1. K3NaSiCN4 in Cm: GGA-PBEsol (remark: doubtful: the cell and its end members may not have kept one structure) energy of mixing ΔE_mix (reference states: K₄SiCN₄ and Na₄SiCN₄, both in space group C2/m) 16.92 meV atom⁻¹